Simulation summary

compound, case, method, remark, transition level above valence band of amorphous Hf0.5Zr0.5O2 (+3/+2) [eV], transition level above valence band of amorphous Hf0.5Zr0.5O2 (+2/+1) [eV]
an O vacancy with added N near the interface of amorphous Hf0.5Zr0.5O2 on amorphous SiO2, 1.2 Å into the amorphous Hf0.5Zr0.5O2 from interface 1, TASK, one site in one model; a metastable level in HSE06; the defect moves or rebonds away from this site; includes a wider rearrangement of the stack; its depth differs with its charge; the same calculation in HSE06 missed its lab check, 2.86, 1.59